First-principles data

Task: estimate the SevenNet-0 (machine-learned potential) result for Ge3Si2C [P3m1] ([11-20], [0001] shear strain component = +3%) (remark: doubtful: it relaxed to a cell whose proportions differ from the given one's by over 8%).
Answer: energy relative to the unstrained cell 1.414 meV/atom and shear stress 0.864 GPa

Q: What does LDA give for C4H6 [C2/m] ((001) in-plane biaxial strain of -1.5%)?
A: The energy relative to the unstrained cell is 0.430 meV/atom and the mean in-plane stress, positive in tension is -0.629 GPa.

Q: What does PBEsol give for Ba2RhPdSn4 [Amm2] ((100) in-plane biaxial strain of +3%)?
A: The energy relative to the unstrained cell is 10.05 meV/atom and the mean in-plane stress, positive in tension is 2.061 GPa.

Task: estimate the PBEsol result for B1 BaS (+2.4% biaxial strain in (111), no Poisson relaxation).
Answer: energy relative to the unstrained cell 11.02 meV/atom and mean in-plane stress, positive in tension 2.288 GPa

Q: What does MACE-MPA-0 (machine-learned potential) give for V2WSi6 [C222] ([001] axis strained uniaxially by -2%)?
A: The energy relative to the unstrained cell is 7.089 meV/atom and the uniaxial stress, positive in tension is -8.962 GPa.

Q: What does PET-OMat-S+D3(BJ) (machine-learned potential) give for C5H13N3O3 [P-1] (+2% biaxial strain in the (001) plane)?
A: The energy relative to the unstrained cell is 1.092 meV/atom and the mean in-plane stress, positive in tension is 0.830 GPa.

Q: What does r²SCAN give for Fe3AlInSi3 [P-1] (-1% biaxial strain in the (001) plane)?
A: The energy relative to the unstrained cell is 2.959 meV/atom and the mean in-plane stress, positive in tension is -3.683 GPa.

Task: estimate the AM05 result for rutile SnO2 [P42/mnm] (+3% biaxial strain in the (100) plane, other dimensions held).
Answer: energy relative to the unstrained cell 29.15 meV/atom and mean in-plane stress, positive in tension 12.24 GPa

Task: estimate the r²SCAN+D3(BJ) result for beta-PbO [Pbcm] (+1.6% strain along [001], no Poisson relaxation).
Answer: energy relative to the unstrained cell 1.360 meV/atom and uniaxial stress, positive in tension 1.684 GPa

Q: What does MACE-MPA-0 (machine-learned potential) give for TaPt2Ni [I4/mmm] (+3% strain along [001], no Poisson relaxation)?
A: The energy relative to the unstrained cell is 15.55 meV/atom and the uniaxial stress, positive in tension is 10.96 GPa.

Q: What does MACE-MPA-0 (machine-learned potential) give for Ti2Ni3 [Cmcm] ([100] axis strained uniaxially by +1%)?
A: The energy relative to the unstrained cell is 0.563 meV/atom and the uniaxial stress, positive in tension is 1.380 GPa.

Q: What does MACE-MPA-0 (machine-learned potential) give for B19 TiPd (+1% strain along [001], no Poisson relaxation)?
A: The energy relative to the unstrained cell is 1.088 meV/atom and the uniaxial stress, positive in tension is 2.209 GPa.

Task: estimate the MS-PBEl result for fcc Ag ((111) in-plane biaxial strain of -1.5%) (remark: doubtful: the k-mesh, or the interpolation on it, may be too coarse).
Answer: energy relative to the unstrained cell 4.506 meV/atom and mean in-plane stress, positive in tension -3.175 GPa

Q: What does PET-MAD-S 1.6 (machine-learned potential) give for Mg5ZnSe3Te3 [P3m1] (+0.75% biaxial strain in the (11-20) plane)?
A: The energy relative to the unstrained cell is 0.677 meV/atom and the mean in-plane stress, positive in tension is 0.508 GPa.

Q: What does r²SCAN give for Cu4Al [P213] ((110) in-plane biaxial strain of -2%)?
A: The energy relative to the unstrained cell is 7.750 meV/atom and the mean in-plane stress, positive in tension is -4.901 GPa.

Task: estimate the PET-MAD-S 1.6+D3(BJ) (machine-learned potential) result for stannite-type Cu2CdGeTe4 ([110], [001] shear strain component = +4.5%).
Answer: energy relative to the unstrained cell 5.196 meV/atom and shear stress 1.329 GPa